Simulation summary

Mg3Ni2Zn in Fd-3m; DFT-r2SCAN; plasma frequency ωp 3.88 eV; RMS Fermi velocity 3.65 ×10⁵ m/s; resistivity–mean free path product (ρλ) 13.1 ×10⁻¹⁶ Ω m²
Sc6GeSb2Se3 in C2/m; DFT-r2SCAN; CIELAB lightness L* 68; CIELAB a* 0.00; b* value 1; C* value in CIELAB color space 1
FeIr3Ga2 in P4/mmm; DFT-r2SCAN; log-log slope of magnetic moment versus volume 0.37; bulk modulus (K) 251 GPa
Tl2Pb7 in P-31m; DFT-r2SCAN; unscreened plasma energy of the conduction electrons 7.46 eV; minimum unscreened plasma energy over polarizations 7.31 eV; lowest-energy plasmon 11.60 eV; negative of the ratio of the real to the imaginary part of the permittivity at 633 nm 0.54; αs (opaque sample) 23 %; VLT (10 nm film) 15 %
YCo3Al2 in P6/mmm; DFT-r2SCAN; electron occupation of the 4d subshell per yttrium atom 2.2; EF-referenced center of mass of the occupied Y 4d partial DOS -2.26 eV; electron occupation of the 3d subshell per cobalt atom 7.9; EF-referenced center of mass of the occupied Co 3d partial DOS -2.01 eV; electron occupation of the 3p subshell per aluminum atom 2.4; EF-referenced center of mass of the occupied Al 3p partial DOS -3.29 eV
K2ZnGeF6 in R-3; DFT-r2SCAN; electron occupation of the 4p subshell per germanium atom 0.8; occupied Ge 4p band centre relative to the VBM -5.37 eV; electron occupation of the 2p subshell per fluorine atom 5.7; occupied F 2p band centre relative to the VBM -4.26 eV
titanium tetrafluoride in I4/mmm; r2SCAN+rVV10 shifted to the HSE06 gap; no(589 nm) 1.62; nc(589 nm) 1.90
La2Mg4RhPd in Amm2; DFT-r2SCAN; lanthanum 5d density of states at the Fermi energy per eV per lanthanum atom 1.08; lanthanum 4f density of states at the Fermi energy per eV per lanthanum atom 0.11; rhodium 4d density of states at the Fermi energy per eV per rhodium atom 0.34; palladium 4d density of states at the Fermi energy per eV per palladium atom 0.11